Computed values

Task: estimate the GGA-PBEsol result for weberite-type O7TaY3 [C2221, No. 20].
Answer: hole effective mass (harmonic mean over directions) 1.843 m0

Task: estimate the r2SCAN meta-GGA result for monoclinic ClO8Pb2Se2V [P21, No. 4] (+2.25% shear, axes [010] and [100]).
Answer: hole effective mass (harmonic mean over directions) 3.667 m0, strain energy 0.786 meV per atom and shear stress 0.696 GPa

Task: estimate the DFT-LDA result for tetragonal ordered Mg0.5Zn0.5SnO2 [P4/nmm, No. 129] (under 4 GPa pressure).
Answer: hole effective mass (harmonic mean over directions) 0.662 m0

Task: estimate the DFT-LDA result for trigonal STe5Zn6 [P31m, No. 157].
Answer: hole effective mass (harmonic mean over directions) 0.241 m0

Task: estimate the r2SCAN meta-GGA result for cubic ordered In0.25Ga0.75As [P-43m, No. 215].
Answer: hole effective mass (harmonic mean over directions) 0.087 m0

Q: What does DFT-LDA give for Cs2NaLaCl6 [P4/mmm] (at 8 GPa) (remark: doubtful)?
A: The hole effective mass (harmonic mean over directions) is 3.290 m0.

Task: estimate the GGA-PBEsol result for orthorhombic BGa2P3 [Imm2, No. 44].
Answer: hole effective mass (harmonic mean over directions) 0.240 m0

Task: estimate the GGA-PBEsol result for an isolated sheet of PbS2Sn (in-plane ε_xx = ε_yy = -0.75%).
Answer: hole effective mass (harmonic mean over directions) 0.319 m0